Task: estimate the a learned potential, harmonic, on a structure that the potential relaxed and DFT didn't result for CsNbO2F2 (Pc).
Answer: minimum optical mode frequency at Γ from a machine-learning force field (MLFF, imaginary modes negative) 53 1/cm, highest Γ-point phonon frequency without LO-TO splitting (machine-learning potential) 921 1/cm, MLIP-predicted frequency of the softest cell-doubling mode (negative for an unstable mode) -22 1/cm, largest imaginary phonon frequency from a machine-learning potential (given as negative, 0 if none) -22 1/cm and maximum phonon frequency (machine-learning potential) 973 1/cm

Task: estimate the HSE06 result for GaAl3O6 (Ia-3).
Answer: ω_max(Γ) in HSE06 without LO-TO splitting 804 1/cm, HSE06 I_IR of the most intense line 3631 km/mol per formula unit, volume-normalised total infrared band strength at the HSE06 level 86.54 km/mol per Å³, relative contribution of the most intense peak to the total infrared intensity at the HSE06 level 46 % and strongest IR-active phonon frequency from the HSE06 hybrid functional 515 1/cm